Calculated properties

[r2SCAN] AlGa4Cu [I4/mcm, No. 140]: bulk modulus = 81 GPa
[r2SCAN] LiSr3AuO6 [R-3c]: bulk modulus = 102 GPa
[r²SCAN+rVV10] BiSiSe3 [R-3]: bulk modulus = 28 GPa
[r²SCAN+rVV10] La6GeSb2 [Amm2]: bulk modulus = 50 GPa
[r2SCAN] Al6ZnPd2 [C2/m, No. 12]: bulk modulus = 121 GPa
[r2SCAN] Sc5TeSe4 [Immm, No. 71]: bulk modulus = 82 GPa
[r2SCAN] Zr3Hf2Mg [P4/mmm, No. 123]: bulk modulus = 77 GPa
[r²SCAN+rVV10] WOBr4 [I4, No. 79]: bulk modulus = 18 GPa